First-principles data

Experimentally, SiO2 (amorphous) has an ionisation energy of 9.4 eV. DFT-r2SCAN gives the (001) surface of silicon dioxide (#14) (4.1 Å thin film) an ionization potential of 8.68 eV.